Simulation summary

MgAl (space group P4/mmm) by DFT-PBEsol -> theoretical band gap Eg 0.0 eV [experimental value: MgAl (phase not stated): band gap = 0 eV (metallic, no gap)]